{"compound": "Ti3Nb3Al10", "space_group": "Cmmm", "method": "DFT (r2SCAN)", "unit-cell edge length a [Å]": 7.832, "lattice constant b [Å]": 16.64, "cell length c [Å]": 3.912}
{"compound": "Al6PAs5", "space_group": "P-4m2", "system": "neutral point defect As_Al (site 2 of 3), 48-atom cell, from the pure elements", "method": "DFT-PBEsol", "ΔEf [eV]": 2.2}
{"compound": "Y2SiS", "space_group": "I41/amd", "system": "(001) surface plane, 11.3 Å film", "method": "DFT (r2SCAN)", "computed E_gap [eV]": 0.0}
{"compound": "Ba5CaSi12", "space_group": "C2/m", "system": "far pair", "method": "DFT (r2SCAN)", "density of electronic states g(E) within roughly 0.4 eV on either side of the Fermi level [states/eV per atom]": 0.502}
{"compound": "rock-salt HfC", "system": "point defect Ga_Hf, 1 in 16", "method": "AM05", "density of electronic states g(E) within roughly 0.4 eV on either side of the Fermi level [states/eV per atom]": 0.213}
{"compound": "rock-salt SrS", "space_group": "Fm-3m", "system": "(110) surface, 6.3 Å film", "method": "vdW-DF", "valence band maximum below the vacuum level [eV]": 3.3}
{"compound": "AgNi2GaF8", "space_group": "Cmmm", "system": "(010) surface plane, 10.1 Å film", "method": "r²SCAN+rVV10", "net magnetization [μB per atom]": 0.3}
{"compound": "Ca3RuO6", "space_group": "R-3", "method": "r²SCAN0", "remark": "doubtful: the cells may be in different spin or electronic states, so their differences needn't come from the stated change", "computed largest Eg near the Fermi energy [eV]": 1.566, "computed E_gap (HOMO-LUMO) [eV]": 1.566, "maximum atom-resolved spin moment [μB]": 1.923}
{"compound": "Ir3Co", "space_group": "R-3m", "system": "(11-20) surface plane, 6.7 Å film", "method": "BEEF-vdW", "electron work function [eV]": 4.9}
{"compound": "NbTeSeI2", "space_group": "C2/m", "system": "sheet, 2 layers", "method": "HSE06+D3", "average nearest-neighbor distance [Å]": 2.692, "thickness between the outermost atoms [Å]": 12.12, "average layer-to-layer distance [Å]": 7.342}
{"compound": "TaIrSi", "space_group": "Pnma", "system": "(001) surface plane, 3.6 Å film", "method": "r²SCAN+D3(BJ)", "density of electronic states g(E) within roughly 0.2 eV on either side of the Fermi level [states/eV per atom]": 0.958}
{"compound": "Mg3Zn4S7", "space_group": "Cm", "system": "neutral point defect V_Zn (site 3 of 4), 42-atom cell", "method": "DSH", "computed largest Eg near the Fermi energy [eV]": 3.038, "total spin magnetic moment of the cell [μB]": 2, "maximum atom-resolved spin moment [μB]": 0.399}
{"compound": "ErSCl", "space_group": "Pmmn", "system": "isolated sheet, 1 layer", "method": "r²SCAN+D3(BJ)", "net magnetization [μB per atom]": 1.0}
{"compound": "Sc2N", "space_group": "I41/amd", "system": "(001) surface plane, 11.8 Å film", "method": "DFT (r2SCAN)", "electron work function [eV]": 2.8}
{"compound": "BeTl2GeTe4", "space_group": "I-42m", "method": "DFT-PBEsol", "bulk modulus K [GPa]": 30}
{"compound": "KHS", "space_group": "R3m", "system": "(11-20) surface plane, 4.9 Å film", "method": "HISS", "computed minimum direct band gap [eV]": 4.650}